According to r²SCAN, Nb3Ru4In in R-3m has a volume per atom of 15.9 Å³/atom.

According to HSE06, BaAg2SiSe4 in I-42m has a calculated minimum direct band gap of 2.004 eV.

According to r²SCAN, LuAuTe2 in R-3m has a calculated E_gap of 0.00 eV.

According to r²SCAN, MgCdPt4Ga2 in Cmmm has an enthalpy of formation of -0.61 eV/atom.

According to LDA, YZnGa in Imm2 has an electronic DOS in a window of about ±0.2 eV centered on the Fermi energy of 0.601 states/eV per atom.

At the MACE-MPA-0 (machine-learned potential) level, Re7Fe in Fm-3m shows an enthalpy of formation of 0.10 eV/atom.

At the r²SCAN level, SrCd5Bi4 in P-3m1 (-1% [11-20] uniaxial strain) shows a volume per atom of 31.0 Å³/atom.

At the MACE-MPA-0 (machine-learned potential) level, La2Pt2Ag in Cmmm shows a minimum optical phonon frequency ω_min at the Γ point (imaginary modes negative) of 38.76 1/cm.